Computed values

- Cu3Si4O12H2 (P-1): r2SCAN+U+rVV10 (remark: the magnetic order is undecided) net magnetization 0.0 μB per atom
- BiRuO4 (P21): r2SCAN+rVV10 net magnetization 0.0 μB per atom